According to r2SCAN, orthorhombic W3NiB3 (Cmcm, no. 63) has an interband ε2 (3 eV) of 16 and an interband ε2 (5 eV) of 13.

According to r2SCAN, SrAu5Sn2 (Immm) has an interband ε2 (3 eV) of 8.3 and an interband ε2 (5 eV) of 5.1.

According to r2SCAN, orthorhombic MnCo2Zn (Imm2, no. 44) has an interband ε2 (0.5 eV) of 20, an interband ε2 (0.75 eV) of 25, an interband ε2 (1 eV) of 19, an interband ε2 (1.25 eV) of 18, an interband ε2 (1.5 eV) of 22 and an interband ε2 (2 eV) of 15.

At the r2SCAN level, tetragonal Nb9Pt4Ge (I4/mcm, no. 140) shows an interband ε2 (3 eV) of 20 and an interband ε2 (5 eV) of 13.